[PET-OMat-S (machine-learned potential)] Ba3HfZr2O9 (P4/mmm), Ba-site Sr (site 1 of 2), substitution level 1/6: substitution energy = 0.07 eV
[DFT-PBE] L10-ordered MnGa(110), 3.8 Å thick: surface energy = 1.40 J/m^2